Formula; Symmetry; Case; Functional; Remark; Frequency of the lowest Γ-point optical mode (negative values denote imaginary frequencies) [1/cm]
Cu4 Y1 Zn2; I4/mmm; +1.5% biaxial strain parallel to (001); PBEsol; -; 96.61
Fe2 O5 Sr3; Immm; under 6 GPa pressure; PBEsol; doubtful; 95.87